First-principles data

Q: What does r²SCAN + SOC give for BiMgO3 (space group R3) (remark: The undoped crystal's own electrons and holes change the coefficient by 10 μV/K or more up to 10¹⁸ per cm³ at 900 K, and the second set's often at heavier doping and lower temperature too. Those values hang on the gap, and on giving electrons and holes the same relaxation time. r2SCAN usually makes a gap too narrow. HSE06 gives these bands a gap of 1.97 eV)?
A: The intrinsic carrier density at 900 K is 2.1e+17 cm^-3.